DFT results

r2SCAN run on CdTe (space group F-43m), Te vacancy at the Te core of the 30° Shockley partial, Burgers vector 1/6⟨112⟩, line along ⟨110⟩, glide plane (111), lowest core structure found, one defect per 18.5 Å of line finished: distance from the dislocation core center to the most stable site, q = +2 = 2.1 Å, Voronoi excess volume, before segregation, of its most favourable core site at charge +2 = -1.4 %